Calculations on the S_Ge-S_Ge complex in Ge (expt. lattice, Q = +2) with r²SCAN (remark: such values missed their lab check; one k-point can split like atoms by about 0.3 eV) yield an initial-state Ge 2p binding-energy shift from the perfect crystal (mean over 6 atoms 3.2 Å from the defect's centre) of 0.98 eV, an initial-state Ge 2p binding-energy shift from the perfect crystal (mean over 4 atoms 4.1 Å from the defect's centre) of 0.47 eV and an initial-state Ge 2p binding-energy shift from the perfect crystal (mean over 6 atoms 5.2 Å from the defect's centre) of 0.30 eV.